First-principles data

r²SCAN+rVV10 predicts that cubic V3Ge(100) deposited on orthorhombic Ag2GeS3(100) has a d_min (film–substrate) of 2.28 Å and an interface dipole Δ of -1.86 eV.
r²SCAN+rVV10 gives tetragonal AlInP2(001) [zincblende (100)] deposited on tetragonal ZnSnP2(100), coincidence cell 3 a closest approach of atoms across the junction of 2.34 Å.
r²SCAN+rVV10 gives tetragonal In(001) deposited on tetragonal Ga2AsP(100) [zincblende (110)] a d_min (film–substrate) of 2.59 Å and an interface dipole Δ of -0.76 eV.